Calculated properties

| Compound | Space group | Case | Method | Remark | Result |
|---|---|---|---|---|---|
| GaN | - | Bi replacing Ga (BiGa), charge +2, no free-carrier scattering, averaged over directions | r2SCAN + T-matrix and Boltzmann transport | this method missed its lab check on dopants that give free carriers; the defect's scattering is probably a little low | threshold defect concentration (lowering the lattice thermal conductivity at 300 K by 10%) 3.1e+18 cm⁻³; threshold defect concentration (lowering the lattice thermal conductivity at 300 K by 50%) 5e+19 cm⁻³ |
| 4H-CSi | P6₃mc | W replacing Si (WSi), 4H polytype, quasi-cubic (k) Si site, charge +1, 1 unpaired electron, no free-carrier scattering, averaged over directions | r2SCAN + T-matrix and Boltzmann transport | this method missed its lab check on dopants that give free carriers; the defect's scattering is probably a little low; leaves out scattering by the defect's spin or reorientation; rough, as its electronic state depends on the k-points | threshold defect concentration (lowering the lattice thermal conductivity at 300 K by 10%) 9.1e+17 cm⁻³; threshold defect concentration (lowering the lattice thermal conductivity at 300 K by 50%) 2.4e+19 cm⁻³ |
| zinc-blende GaAs | F-43m | interstitial Mn, charge +2, 5 unpaired electrons, no free-carrier scattering | PBEsol (partly with r2SCAN force constants) + T-matrix and Boltzmann transport | the same calculation in r2SCAN missed its lab check on dopants that give free carriers; the defect's scattering is probably a little low; leaves out scattering by the defect's spin or reorientation | threshold defect concentration (lowering the lattice thermal conductivity at 300 K by 10%) 2.5e+19 cm⁻³; threshold defect concentration (lowering the lattice thermal conductivity at 300 K by 50%) 3.9e+20 cm⁻³ |
| beta-Ga₂O₃ | - | C replacing O (CO), threefold (two tetrahedral Ga neighbors) O site, charge -1, 1 unpaired electron, no free-carrier scattering, averaged over directions | PBEsol (partly with r2SCAN force constants) + T-matrix and Boltzmann transport | the same calculation in r2SCAN missed its lab check on dopants that give free carriers; the defect's scattering is probably a little low; leaves out scattering by the defect's spin or reorientation | threshold defect concentration (lowering the lattice thermal conductivity at 300 K by 10%) 2e+20 cm⁻³ |
| zinc-blende GeSi | - | Mg replacing Si (MgSi), ordered model, neutral, 2 unpaired electrons | r2SCAN + T-matrix and Boltzmann transport | this method missed its lab check; leaves out scattering by the defect's spin or reorientation; the change in the bonds probably reaches beyond the atoms calculated; rough, as its electronic state depends on the k-points; the real, disordered material conducts heat much less well; sensitive to a small gap between the defect's levels | threshold defect concentration (lowering the lattice thermal conductivity at 300 K by 10%) 2e+18 cm⁻³; threshold defect concentration (lowering the lattice thermal conductivity at 300 K by 50%) 3.4e+19 cm⁻³ |